Simulation summary

| Crystal | Symmetry | System | Functional | Remark | Result |
|---|---|---|---|---|---|
| barite (BaSO4) | - | Pb incorporated on the Ba sublattice, 1/8 substitution | DFT-HSE06 | - | calculated widest gap near the Fermi level 6.650 eV; calculated gap between filled and empty levels 6.650 eV |
| HfPt2O6 | P-31m | - | r2SCAN+D3(BJ) | - | formation energy -1.6 eV/atom |
| HfTi2Se6 | P-31m, trigonal | 2D sheet, 2-layer slab | r2SCAN+D3(BJ) | - | cleavage energy 0.4 J/m2 |
| Mn2FePdNi8 | Amm2, orthorhombic | neutral interstitial H atom, 24-atom cell, chemical potentials of the pure elements | PET-OMat-S (machine-learned potential) | - | formation energy 0.1 eV |
| Np2Pd2In | P4/mbm, tetragonal | (100) slab, 3.8 Å thick film | DFT-PBEsol | not the ground state | net magnetic moment 1.8 μB/atom |
| Ru2Co3Ni2 | Cm, monoclinic | (010) slab, 7.1 Å thick film | DFT-PBEsol | - | work function 5.0 eV |
| La2Rh4GaAs3 | C222, orthorhombic | Ni incorporated on the Rh sublattice (site 2 of 3), 1/12 substitution | r2SCAN+SOC | - | density of states within about 0.4 eV of the Fermi level 0.607 states/eV per atom |
| Y3N2 | R-3m, rhombohedral | (11-20) slab, 5.2 Å thick film | DFT-HSE06 | - | calculated band gap 0.0 eV |